CsZn2AsTe [I4mm] by DFT (r2SCAN) => formation enthalpy -0.7 eV per atom
NbMoS3 [P21/m] by DFT (r2SCAN) => cohesive energy per atom 5.24 eV per atom, DOS at the Fermi level 0.283 per eV per atom
Cs2S2O7 [C2] by DFT (r2SCAN) => cell volume per atom 23 Å^3/atom
Li3H(OH)2 [P21/m] by hybrid DFT (HSE06) => calculated smallest direct gap 5.22 eV
Sr2GaSnN [P21/m] by r2SCAN+rVV10 => theoretical density 4.96 g/cm3, E$_{compound}$ − E$_{competing}$ phases -13 meV/atom, cohesive energy per atom 3.85 eV per atom, DOS at the Fermi level 0.06 per eV per atom
rutile-type zirconium dioxide by DFT (r2SCAN) => slope of wavenumber versus pressure for the highest mode at the Brillouin zone centre 5.47 cm⁻¹ per GPa, mode Grüneisen parameter γ$_{i}$ for the highest zone-centre optical mode 1.47, pressure coefficient of the highest-frequency Raman mode 5.47 cm⁻¹ per GPa, min. mode Gruneisen parameter at Γ (wavenumbers over 50 cm⁻¹) -8.60, bulk modulus from hydrostatic compression 209 GPa, highest zone-centre vibrational wavenumber excluding the longitudinal-optical (LO) shift 778 cm-1 [measured: ZrO2 (monoclinic, P21/c): highest zone-centre phonon 757 cm⁻¹ (highest Raman-active mode, Raman spectroscopy)]
Mg2HgGa [Fm-3m] by DFT-PBEsol => theoretical density 6.77 g/cm3, DOS at the Fermi level 0.38 per eV per atom
tungsten dibromide dioxide (WO$_{2}$Br$_{2}$) [Fmm2] by r2SCAN+D4 => formation enthalpy -1.6 eV per atom [measured: WO2Br2 (phase not stated): formation enthalpy -170.3 kcal/mol (298 K)]
SrCuScSe$_{3}$ [Cmcm] by DFT (r2SCAN) => electron band mass 0.78 m_e
CaBiO$_{2}$Cl [Cmcm] by DFT (r2SCAN) => total magnetic moment per atom 0.0 μ_B/atom
Ra$_{3}$Au [P$\bar{3}$m1] by isotropic Eliashberg theory in PBEsol => isotropic Migdal–Eliashberg critical temperature 0.0 K
BaInGa$_{3}$ [I4mm] by DFT (r2SCAN) => cell volume per atom 24 Å^3/atom
KF$_{3}$ [I4/mcm] by r2SCAN+rVV10 => mean refractive index change per unit pressure 20.44 10⁻³ per GPa, maximum acousto-optic figure of merit M$_{2}$ for longitudinal waves 39.64 10⁻¹⁵ s³/kg, maximum Brillouin figure of merit n⁷p²/(ρv) 1221.4 10⁻⁹ m² s/kg
RbTaPdAs2 [P3m1] by r2SCAN+rVV10 => theoretical density 6.93 g/cm3, cohesive energy per atom 4.40 eV per atom, DOS at the Fermi level 0.452 per eV per atom
GaGeP [P3m1] by DFT (r2SCAN) => calculated smallest direct gap 0.19 eV
Ta$_{2}$BSe$_{2}$ [R$\bar{3}$m] by r2SCAN+D4 => theoretical density 10.05 g/cm3, E$_{compound}$ − E$_{competing}$ phases 139 meV/atom, DOS at the Fermi level 0.47 per eV per atom
LiMgZnAl [F$\bar{4}$3m] by DFT-PBEsol => theoretical density 3.05 g/cm3, DOS at the Fermi level 0.30 per eV per atom
Li4Ag2Te3 [P-3m1] by DFT-PBEsol => theoretical density 5.04 g/cm3
Ta$_{22}$Cd$_{5}$C$_{22}$ [I4/mmm] by DFT (r2SCAN) => cell volume per atom 12 Å^3/atom
MoGaGe [Fdd2] by anisotropic Eliashberg theory in PBEsol => superconducting transition temperature from anisotropic Eliashberg theory 0.2 K
LiRhF$_{4}$ [P2$_{1}$/c] by DFT (r2SCAN) => theoretical density 4.70 g/cm3, E$_{compound}$ − E$_{competing}$ phases 13 meV/atom, cohesive energy per atom 4.02 eV per atom
LiAcBi$_{2}$Te [P4/nmm] by the learned potential PET-MAD, at its own relaxed structure and not DFT's => mean atomic volume of the MLFF-optimized structure 31.14 Å^3/atom, formation energy ΔE$_{f}$ with structures relaxed and evaluated by a machine-learned interatomic potential -0.983 eV per atom, MLIP energy above competing phases (MLIP-relaxed structures) 36 meV/atom
NaZr2CO2 [P-3m1] by DFT-PBEsol => lowest optical phonon frequency ω$_{opt}$(Γ) 147 cm-1, highest zone-centre vibrational wavenumber excluding the longitudinal-optical (LO) shift 644 cm-1
Th$_{2}$Tl [I4/mcm] by DFT-PBEsol => temperature coefficient of the phonon-limited resistivity at 300 K 0.34 % per K